Simulation summary

crystal & case & method & remark & isotropic ²⁷Al hyperfine coupling a [MHz] & axial ²⁷Al hyperfine coupling b (A∥ = a + 2b) [MHz] \\
\hline
corundum (Al2O3) & carbon incorporated on the oxygen sublattice, charge 0, spin 1, about C2 symmetry, nucleus: Al with 5 O at 1.86 to 1.99 Å and 1 C at 1.94 Å, 1.94 Å from the atom with the most spin, mean of 2 alike & PBEsol on HSE06 geometries & the isotropic part lacks core polarization & 2.87 & 3.34 \\